We ran r²SCAN on a Si-for-N substitution (SiN) in Li7AuN2 (#65) (1 out of 12) (remark: doubtful: a label or description may not fit the structure that was computed) and found that its average nearest-neighbor distance at the 7-coordinate dopant site is 2.603 angstrom. When Ba2F5 (#72) is calculated with r²SCAN+SOC, the N(E) within ~0.4 eV of E_F is 0.975 states/eV per atom. We ran GGA-PBEsol on RbSc5Te4Se4 (#8) (remark: doubtful: two programs disagree under PBEsol) and found that its m_e* is 0.65 m_0. When the (100) facet of Mg3MnO4 (#139) (10.6 Å thick film) is calculated with GGA-PBEsol (remark: not the ground state), the N(E) within ~0.2 eV of E_F is 0.042 states/eV per atom, the spin polarisation of the electronic states near the Fermi level is 72.76 % and the largest local spin magnetic moment μ_spin is 4.228 μ_B. We ran GGA-PBEsol on the (100) facet of Rh2AsBi (#14) (7.6 Å thick film) and found that its surface energy is 0.7 J/m². When a Bi-for-Ge substitution (BiGe) in BaSrGeSe4 (#11) (1 out of 4) is calculated with r²SCAN+rVV10, the total spin moment m_s of the cell is 1 μ_B and the largest local spin magnetic moment μ_spin is 0.206 μ_B. When a neutral Cu-on-Sn antisite (CuSn) in Sr2Cu4SnGe3 (#115) (40-atom cell, μ_i = μ_i(pure element)) is calculated with r²SCAN, the energy of formation is 0.6 eV. We ran r²SCAN on Hg8N4I3Cl (#164) and found that its volume per atom is 28 Å3/atom.